Q: What does DFT (r2SCAN) give for SrMg2Pt [Cmcm]?
A: The Im ε_inter at ħω = 3 eV is 6.8 and the Im ε_inter at ħω = 5 eV is 2.6.

Q: What does DFT (r2SCAN) give for Y3Zn4Ga4 [Immm]?
A: The Im ε_inter at ħω = 3 eV is 20 and the Im ε_inter at ħω = 5 eV is 7.9.

Q: What does DFT (r2SCAN) give for ScW3B4 [Pmm2]?
A: The Im ε_inter at ħω = 3 eV is 18 and the Im ε_inter at ħω = 5 eV is 13.

Task: estimate the DFT (r2SCAN) result for Ca2Ni5Zn5 [Pmmm].
Answer: Im ε_inter at ħω = 0.5 eV 54, Im ε_inter at ħω = 0.75 eV 45, Im ε_inter at ħω = 1 eV 40, Im ε_inter at ħω = 1.25 eV 29, Im ε_inter at ħω = 1.5 eV 20 and Im ε_inter at ħω = 2 eV 12